We ran r2SCAN on the (331) surface of LiRuIn2 in Fm-3m and found that its surface energy γ is 1.0 J m⁻².

We ran r2SCAN on Pt3Cd in Pm-3m and found that its total magnetic moment per atom is 0.0 μB per atom.